Computed values

With transition-state theory on rev-vdW-DF2//r2SCAN+rVV10, we obtain for the reaction O-WF5* + H2Se → O-WF4(SeH)* + HF (co-reactant's ligand exchange; following O-H* + WF6 → O-WF5* + HF; the grafted W is bonded to one O of the surface) on α-cristobalite SiO2(101) with 4.9 single silanols per nm² (1.63 nm² cell) (remark: r2SCAN+rVV10 missed its lab check on barriers; a higher saddle may lie on the way; the products lie above the transition state) a base-10 logarithm of the forward reaction rate constant (s⁻¹) from the adsorbed complex at 300 °C of 1.7 and a base-10 logarithm of the forward reaction rate constant (s⁻¹) from the adsorbed complex at 400 °C of 2.8.
With transition-state theory on rev-vdW-DF2//r2SCAN+rVV10, we obtain for the reaction N-H* + BMe3 → N-BMe2* + CH4 (first ligand exchange) on β-Si3N4(0001) with NH2 at 6.0 × 10¹⁴ cm⁻² and NH at 6.0 × 10¹⁴ cm⁻² (1.50 nm² cell) (remark: r2SCAN+rVV10 missed its lab check on barriers) a base-10 logarithm of the forward reaction rate constant (s⁻¹) from the adsorbed complex at 300 °C of 1.4 and a base-10 logarithm of the forward reaction rate constant (s⁻¹) from the adsorbed complex at 400 °C of 3.2.
Calculations on the reaction Si-H* + TaF5 → Si-TaF4* + HF (ligand exchange on a hydrogen-ended surface) on Si(100)-(2×1), with one H on each dimer atom (1.18 nm² cell) with transition-state theory on r2SCAN+rVV10 (remark: not checked against measurements; the products lie above the transition state) yield a base-10 logarithm of the forward reaction rate constant (s⁻¹) from the adsorbed complex at 300 °C of -1.3 and a base-10 logarithm of the forward reaction rate constant (s⁻¹) from the adsorbed complex at 400 °C of 0.9.
With transition-state theory on rev-vdW-DF2//r2SCAN+rVV10, we obtain for the reaction In(CH3)2* → InCH3* + CH3* (decomposition of an adsorbed fragment; the group's CH3 moves to a surface Si atom that is three or more bonds from its site, and its In atom bonds to a surface Si atom that is two bonds from its site) at the two atoms of one dimer (Si-In(CH3)2 and Si-CH3) on otherwise clean Si0.5Ge0.5(001)-2×1, strained to the lattice of Si (−2.0%) (2.36 nm² cell) (remark: r2SCAN+rVV10 missed its lab check on barriers; a state with two lone dangling bonds may have a lower, spin-polarized form; one random arrangement of the alloy) a log k (base 10, s⁻¹) relative to the beginning of the reaction pathway, T = 400 °C of 11.5, a log k (base 10, s⁻¹) relative to the beginning of the reaction pathway, T = 600 °C of 11.8, a log k (base 10, s⁻¹) relative to the beginning of the reaction pathway, T = 800 °C of 11.9 and a log k (base 10, s⁻¹) relative to the beginning of the reaction pathway, T = 1000 °C of 12.0.